crystal & system & theory & remark & result \\
\hline
amorphous oxide with a metal composition of In:Ga:Zn = 2:3:1 & O atom (bonded to 2 In and 1 Ga; 2.94 Å from the defect) at an O vacancy holding one H (charge -1; as H on metal; the missing O was bonded to 1 In and 2 Ga; nearest metals Ga at 1.7 Å, In at 1.8 Å, Ga at 2.1 Å, Ga at 3.0 Å and Ga at 3.5 Å) & r²SCAN & such values missed their lab check; a learned potential made the glass; the structure isn't a minimum in HSE06; metals trap two of the electrons, and in HSE06 such forms are almost never as stable as charge +1; includes a lasting rearrangement of the glass & quadrupole coupling C_Q of ¹⁷O 5.63 MHz; field-gradient asymmetry η 0.32 \\
amorphous In-Ga-Zn oxide (In:Ga:Zn = 1:3:6) & O atom (bonded to 1 In, 1 Ga and 2 Zn; 2.81 Å from the defect) at interstitial H (charge -1; as H on metal; nearest metals In at 1.8 Å, Zn at 1.9 Å, Zn at 2.5 Å, Zn at 3.0 Å and Zn at 3.0 Å) & HSE06 on r2SCAN geometries & such values missed their lab check; a learned potential made the glass; usually not the lowest form at this charge & quadrupole coupling C_Q of ¹⁷O 2.58 MHz \\
melt-quenched amorphous InGaZnO4 (quench rate 270 K/ps) & O atom (bonded to 1 Ga and 2 Zn; 3.95 Å from the defect) at interstitial H (charge +1; as a hydroxyl; nearest metals Zn at 2.3 Å, Zn at 2.5 Å, Ga at 2.7 Å, Ga at 3.0 Å and In at 3.0 Å) & r²SCAN & such values missed their lab check; a learned potential made the glass & quadrupole coupling C_Q of ¹⁷O 3.87 MHz; field-gradient asymmetry η 0.66 \\
amorphous gallium zinc oxide with an atomic Ga:Zn ratio of 1:1 & O atom (of a hydroxyl; neighbours Ga at 1.86 Å (which has 4 O), Zn at 2.16 Å (4 O), Zn at 2.20 Å (4 O); H at 1.046 Å; 1.05 Å from the defect) at interstitial H (charge -1; as a hydroxyl; nearest metals Ga at 2.3 Å, Zn at 2.4 Å, Zn at 2.6 Å, Zn at 2.7 Å and Zn at 2.9 Å) & r²SCAN & such values missed their lab check; a learned potential made the glass; metals trap two of the electrons; the sign means little, as η is near 1 & quadrupole coupling C_Q of ¹⁷O 3.70 MHz; field-gradient asymmetry η 0.80 \\
amorphous indium gallium oxide with an atomic In:Ga ratio of 1:5 & O atom (bonded to 1 In and 2 Ga; 3.06 Å from the defect) at an O vacancy (charge 0; the missing O was bonded to 1 In and 2 Ga; nearest metals Ga at 1.5 Å, Ga at 1.7 Å, In at 2.2 Å, Ga at 3.5 Å and Ga at 3.6 Å) & HSE06 on r2SCAN geometries & such values missed their lab check; a learned potential made the glass & quadrupole coupling C_Q of ¹⁷O 5.63 MHz \\
amorphous oxide with a metal composition of In:Ga:Zn = 1:4:1 & O atom (bonded to 1 Ga and 2 Zn; 3.99 Å from the defect) at interstitial H (charge +1; as a hydroxyl; nearest metals Ga at 2.3 Å, In at 2.8 Å, Ga at 3.0 Å, Zn at 3.1 Å and Ga at 3.2 Å) & LAK on r2SCAN geometries & such values missed their lab check; a learned potential made the glass; includes a lasting rearrangement of the glass & quadrupole coupling C_Q of ¹⁷O 3.93 MHz \\
amorphous indium zinc oxide with an atomic In:Zn ratio of 2:1 & O atom (bonded to 4 In; 3.54 Å from the defect) at an O vacancy (charge 0; the missing O was bonded to 4 In; nearest metals In at 1.7 Å, In at 2.4 Å, In at 2.5 Å, In at 2.8 Å and Zn at 3.7 Å) & HSE06 on r2SCAN geometries & such values missed their lab check; a learned potential made the glass; includes a lasting rearrangement of the glass & quadrupole coupling C_Q of ¹⁷O -2.69 MHz \\
amorphous indium gallium oxide with an atomic In:Ga ratio of 1:2 & O atom (bonded to 1 In and 3 Ga; 2.83 Å from the defect) at an O vacancy holding one H (charge +1; as H on metal; the missing O was bonded to 2 In and 1 Ga; nearest metals Ga at 1.9 Å, In at 2.7 Å, Ga at 3.0 Å, Ga at 3.2 Å and In at 3.2 Å) & r²SCAN & such values missed their lab check; a learned potential made the glass & quadrupole coupling C_Q of ¹⁷O -2.08 MHz; field-gradient asymmetry η 0.32 \\
amorphous gallium zinc oxide with an atomic Ga:Zn ratio of 2:1 & O atom (bonded to 2 Ga and 2 Zn; 3.88 Å from the defect) at interstitial H (charge -1; as a hydroxyl; nearest metals Ga at 2.4 Å, Zn at 2.5 Å, Zn at 2.7 Å, Ga at 3.2 Å and Ga at 3.2 Å) & HSE06 on r2SCAN geometries & such values missed their lab check; a learned potential made the glass; metals trap two of the electrons & quadrupole coupling C_Q of ¹⁷O -3.60 MHz \\